First-principles data

Formula; Symmetry; Case; Theory; Remark; Result
W₃MoCrN₅; P3m1; Zr on the W site (site 2 of 3), substitution level 1/12; MS-PBEl; doubtful: it includes the strain energy of another functional's geometry; substitutional energy -3.79 eV
ordered InTe₀.₅Se₀.₅; P-3m1; two-dimensional crystal, 1L; LDA; doubtful; EA 4.51 eV